Calculated properties

Task: estimate the r2SCAN on HSE06 geometries result for Mn on Ga's site next to interstitial F in wurtzite GaN in P63mc (charge 0, spin 3/2, about Cs symmetry, nucleus: Ga with 4 N at 1.95 to 2.05 Å and 1 F at 2.04 Å, 3.15 Å from the atom with the most spin, mean of 2 alike) (remark: the isotropic part lacks core polarization; in a test radical the isotropic part was over 25% off the all-electron value).
Answer: ⁶⁹Ga isotropic hyperfine coupling 14.9 MHz and anisotropic part (A∥ − a_iso)/2 of the ⁶⁹Ga hyperfine interaction 1.54 MHz

Task: estimate the HSE06 result for a substitutional Ga impurity at the Si site paired with a substitutional Cl impurity at the C site in 4H-CSi (4H polytype, charge +1, spin 1/2, on the hexagonal site of C and the hexagonal site of Si, about Cs symmetry, nucleus: Ga with 3 C at 1.93 Å and 1 Cl at 2.36 Å, part of the defect, 3.9 Å from the atom with the most spin) (remark: rough, as it's sensitive to the k-mesh; the isotropic part lacks core polarization).
Answer: ⁶⁹Ga isotropic hyperfine coupling 4.71 MHz and anisotropic part (A∥ − a_iso)/2 of the ⁶⁹Ga hyperfine interaction 0.13 MHz